Simulation summary

Compound  Symmetry  System  Functional  Remark  Result  expt.
monoclinic Mg<sub>2</sub>ZnCl<sub>6</sub>  C2/m  in the unit cell of Mg<sub>2</sub>CdCl<sub>6</sub>  HSE06@PBE  -  computed energy band gap 5.69 eV  -
orthorhombic CdSn<sub>5</sub>Se<sub>6</sub>  Cmm2  -  rVV10  -  average volume per atom 28.9 A^3/atom  -
rhombohedral GeSb<sub>2</sub>Te<sub>4</sub>  R-3m  -2.4% isotropic strain within the (0001) plane  r²SCAN  doubtful  density of states within about 0.2 eV of the Fermi energy 0.341 states/eV per atom  -
trigonal Pb<sub>3</sub>HfZr<sub>2</sub>Se<sub>9</sub>  P3m1  -  r²SCAN  -  lattice constant a 7.407 angstrom; c-axis lattice parameter 9.431 angstrom; volumetric mass density 6.276 g cm⁻³; mean nearest-neighbor separation 2.655 angstrom; shortest Se–X distance (X in the first shell) 2.583 angstrom; longest Se bond length in the first coordination shell 2.884 angstrom  -
spinel CdAl<sub>2</sub>O<sub>4</sub>  -  -  r²SCAN+D3(BJ)  -  hole effective mass m<sub>h</sub>* harmonically averaged over directions 0.786 m_0  -
orthorhombic Ag<sub>6</sub>AlAs  Pmm2  -  GGA-PBE  -  density of states within about 0.2 eV of the Fermi energy 0.278 states/eV per atom  -
tetragonal ZrMoC<sub>2</sub>  P4/mmm  -0.75% isotropic strain within the (001) plane  r²SCAN  doubtful  energy relative to the unstrained structure 2.927 meV per atom  -
monoclinic MgZn<sub>3</sub>O<sub>4</sub>  Pm  Pm configuration, 42% heteroatomic pairs  LDA  -  average volume per atom 11.4 A^3/atom  -
rock salt CdTe  Fm-3m  -  PET-MAD-S 1.6 (machine-learned potential)  -  bulk modulus B 50 GPa  bulk modulus = 68.7 GPa (6-coordinate, high-pressure phase)
tetragonal YMnAl  P4/nmm  -  r²SCAN  -  net magnetic moment μ 1.01 Bohr magnetons per atom  -
HfGeSi4N8  Pm  -  GGA-PBEsol  -  lattice constant a 7.803 angstrom; cell length b 3.015 angstrom; c-axis lattice parameter 7.827 angstrom; volumetric mass density 4.822 g cm⁻³; mean nearest-neighbor separation 1.761 angstrom; angle β between the conventional lattice vectors a and c 117.2 deg  -
rhombohedral La<sub>2</sub>CoNiS<sub>6</sub>  R-3  -  GGA-PBE  -  lattice constant a 6.775 angstrom; c-axis lattice parameter 14.16 angstrom; volumetric mass density 5.201 g cm⁻³; mean nearest-neighbor separation 2.437 angstrom  -
WC-type NbN  P-6m2  [1-100], [11-20] shear strain component = +3.6%  PET-OMat-S (machine-learned potential)  -  energy relative to the unstrained structure 8.575 meV per atom; tangential stress 7.016 GPa  -
W2Ti2S3Se5  P3m1  -  PBE+D3(BJ)  -  density of states within about 0.4 eV of the Fermi energy 0.272 states/eV per atom  -
hexagonal SiC  P-6m2  -  PBE+D3(BJ)  doubtful: it includes the strain energy of another functional's geometry  heat of formation 0.96 eV per atom  SiC (β, cubic, F-43m): formation enthalpy = -65.3 kJ/mol, or -0.338 eV/atom (298 K)
LuAl2GaO6  R3  -  MACE-MPA-0 (machine-learned potential)  without LO-TO splitting  highest optical phonon frequency at Γ 678 1/cm  -